Computed values

Li2Zn2AsP (P-4m2)
functional: PBEsol
bulk modulus: 65 GPa

α-scandium
functional: r²SCAN
phonon-limited resistivity at 300 K: 57.4 μΩ cm
experiment: resistivity = 61 μΩ cm (hexagonal close packed, 293 K)